Sn2GeTe2Se (space group P3m1) | r²SCAN+rVV10 | computed bandgap 0.4 eV
CeZr3 (space group Pm-3m, no. 221) | DFT-PBE | mass per unit volume 7.03 g cm⁻³ | energy relative to competing phases 118 meV per atom | cohesive energy 5.62 eV per atom | total DOS at the Fermi energy 1.96 per eV per atom
BaMgAg2 (space group Cmcm), (131) surface | PET-MAD | transition-state energy for NH3 dissociation (MLIP energies and geometries) 0.43 eV | ΔE_ads of undissociated NH3 (relaxed and computed with an ML potential) -0.69 eV | dissociative adsorption energy of NH3 with fragments on neighboring sites, relaxed and evaluated with a machine-learned potential -0.81 eV
Ba12Ni7 (space group R-3m) | DFT-r2SCAN (remark: the magnetic order is undecided) | magnetization M 0.2 Bohr magnetons per atom
SrCdZnF6 (space group Cmcm, no. 63) | DFT-r2SCAN | magnetization M 0.0 Bohr magnetons per atom
Lu5Pt3 (space group P6_3/mcm, no. 193), hydrogen in an interstitial position | DFT-r2SCAN | binding energy for single-H insertion 1.00 eV | volume occupied by a single inserted H atom -1.6 Å³ | change in total magnetic moment of the cell on adding one H atom 0.00 Bohr magnetons
AcPdP (space group P-6m2, no. 187) | DFT-r2SCAN | magnetization M 0.0 Bohr magnetons per atom
RhSbO4 (space group I4_1md, no. 109), (211) slab | r²SCAN+rVV10 (remark: may be polar) | surface energy σ 2.0 J/m2
BaSi2O2N2 (space group Cmc2_1, no. 36) | HSE06 with spin-orbit coupling | computed bandgap 4.5 eV [experimental value: BaSi2O2N2 (phase not stated): band gap 6.6 eV]
layered perovskite NaLaTiO4 | DFT-HSE06 | computed bandgap 4.3 eV
Si–Si dimer with HO on the left atom and F on the right | DFT-PBE | ionization potential (IP) 5.17 eV
KVO3·H2O (space group P2_1/m, no. 11) | DFT-r2SCAN | magnetization M 0.0 Bohr magnetons per atom